[MACE-MPA-0 (machine-learned potential)] Cd1 Mg1 S3 Zn1 (#186): arithmetic mean of the Voigt and Reuss shear moduli = 19.46 GPa, polycrystalline Young's modulus (Hill) = 52.35 GPa, elastic constant C11 = 83.60 GPa, elastic constant C12 = 45.68 GPa, elastic constant C13 = 37.22 GPa, elastic constant C33 = 101.4 GPa
[HSE06+BSE] gallium(II) sulfide (#58), started as Pnnm: refractive index at 589 nm including excitonic effects = 3.172 [measured: GaS (P63/mmc): refractive index = 2.715 (at 633 nm)]
[MS1] Cd1 Pd2 Sc1 (#225): volume = 17.2 Å³/atom
[r²SCAN] Ag1 Cs1 F6 Ge1 (#149): volume = 19.9 Å³/atom
[HSE] Ga2 Hf1 Mg2 Rh2 Zr1 (#42): theoretical energy gap = 0.00 eV
[GGA-PBEsol] Na1 Rb1 S2 Zn1 (#15): formation energy = -1.02 eV/atom
[r²SCAN] Co1 Pd1 V6 (#200): lattice parameter along the a axis = 4.707 angstrom, mass density = 7.501 g cm⁻³, avg. NN distance r_NN = 2.379 angstrom
[PET-OMat-S (machine-learned potential)] Fe5 Si1 (#123): incompressibility = 137 GPa
[r²SCAN] Co6 Ta7 (#166) (remark: doubtful: it includes the strain energy of another functional's geometry): formation energy = -0.15 eV/atom
[PET-MAD-S 1.6 (machine-learned potential)] B1 In3 P4 (#44): formation energy = 0.09 eV/atom
[WC] Al2 Fe1 Rh1 (#123): DOS near E_F (about ±0.2 eV) = 0.674 states/eV per atom, mean Fermi velocity ⟨v_F⟩ = 3.217 10⁵ m/s, spin polarization around the Fermi energy = -48.60 %, largest local magnetic moment (spin contribution) = 0.379 Bohr magnetons
[r²SCAN] As3 Ga1 In3 N1 (#160): DOS near E_F (about ±0.2 eV) = 0.114 states/eV per atom
[HSE06+D3(BJ)] C11H7AuIN (#2), at 4 GPa: theoretical energy gap = 2.95 eV
[PBEsol0] CSi5 (R32), +1% biaxial strain in the (0001) plane, other dimensions held: theoretical minimum direct band gap = 2.348 eV
[LDA] Ni5GeAs (P4/mmm): theoretical energy gap = 0.00 eV
[HSE06+D3(BJ)] NbPt3Se6Te2 (P3m1): DOS near E_F (about ±0.4 eV) = 0.286 states/eV per atom
[r2SCAN+rVV10] scandium oxyiodide (#59): volume = 23.1 Å³/atom
[r2SCAN+SOC] Ge1 Hf3 Si5 (#5): volume = 16.2 Å³/atom
[GGA-PBEsol] Al1 Fe1 Si1 (#12): avg. 1NN shell distance (Al site) = 2.501 angstrom
[GGA-PBEsol] Al1 As3 Ga5 N3 (#156): volume = 16.4 Å³/atom
[BEEF-vdW] Fe6GaCd (P4/mmm): volume = 13.2 Å³/atom
[B3PW91] Br5 Ga1 Na4 (#12): theoretical minimum direct band gap = 4.910 eV
[HSE] Hf1 Mo5 (#65): theoretical energy gap = 0.00 eV
[RPA@r2SCAN] Ca2 O4 Ti1 (#139): formation energy = -3.29 eV/atom
[SevenNet-l3i5 (machine-learned potential)] Fe1 Ni1 (#166): ΔE relative to P42/mmc = 48.25 meV per atom
[GGA-PBEsol] Bi4 S7 Sn1 (#8), -4.5% uniaxial strain along [100]: volume = 24.5 Å³/atom
[GGA-PBEsol] Ag1 Al2 Cu2 Rh3 (#47), +0.8% uniaxial strain along [010]: volume = 13.3 Å³/atom
[r²SCAN] PdFe2Te4 (C2/m): magnetic moment = 0.74 μB per atom
[PET-OMAD-S (machine-learned potential)] Ag1 Br4 Cu1 Zn1 (#1), P1 order with 50% unlike pairs: configurational energy (P222 ordering taken as zero) = 18.18 meV per atom
[MACE-MPA-0 (machine-learned potential)] Cd2 Te3 Zn1 (#156): arithmetic mean of the Voigt and Reuss shear moduli = 13.55 GPa, polycrystalline Young's modulus (Hill) = 36.18 GPa, elastic constant C11 = 57.78 GPa, elastic constant C12 = 26.90 GPa, elastic constant C13 = 23.09 GPa, elastic constant C33 = 68.08 GPa
[HSE] magnesium metagermanate ilmenite: electron band mass = 0.35 m₀
[MACE-MPA-0 (machine-learned potential)] Au3 Cu1 La2 Sn4 (#115), +1.6% biaxial strain in the (110) plane: strain energy = 3.831 meV per atom, average in-plane normal stress (+ tensile, − compressive) = 1.563 GPa